First-principles data

Calculations on the nearest metal to an H on metal at interstitial H (charge -1) in Ga-Zn-O in the amorphous phase (Ga:Zn at. ratio 5:1) with r2SCAN ΔSCF (remark: not checked against measurements; a learned potential made the glass; without the cell's charged background, about 0.2 eV higher per unit of positive charge; some sites include a lasting rearrangement of the glass; most sites probably have a lower form) yield a core-level Ga 2p binding-energy shift (relative to its element's mean in the defect-free film, mean over 26 sites where that is Ga) of -0.22 eV, a core-level Ga 2p binding-energy shift (relative to its element's mean in the defect-free film, lowest of 26 sites where that is Ga) of -0.73 eV, a core-level Ga 2p binding-energy shift (relative to its element's mean in the defect-free film, highest of 26 sites where that is Ga) of 0.27 eV, a core-level Ga 2p binding-energy shift (relative to its element's mean in the defect-free film, mean over the 11 sites where it's bonded to 3 O and 1 H) of -0.02 eV, a core-level Ga 2p binding-energy shift (relative to its element's mean in the defect-free film, mean over the 13 sites where it's bonded to 4 O and 1 H) of -0.35 eV and a core-level Zn 2p binding-energy shift (relative to its element's mean in the defect-free film, mean over 6 sites where that is Zn) of 0.03 eV.

Calculations on one impact of a neutral 50 eV Ar atom on W(110) without adsorbates (angle to normal: 55°, impact parameters: 1.28 Å and 1.59 Å (two top-layer W atoms), slab temperature: 0 K, depth origin: topmost host atom, positive downward) with r2SCAN molecular dynamics (remark: one trajectory, not a mean) yield a distance from the projectile to its nearest atom (at 0.8 fs) of 4.31 Å, a distance from the projectile to its nearest atom (at 5 fs) of 3.87 Å, a distance from the projectile to its nearest atom (at 9.2 fs) of 3.50 Å, a distance from the projectile to its nearest atom (at 13.4 fs) of 3.21 Å, a distance from the projectile to its nearest atom (at 17.6 fs) of 3.04 Å and a distance from the projectile to its nearest atom (at 21.8 fs) of 2.73 Å.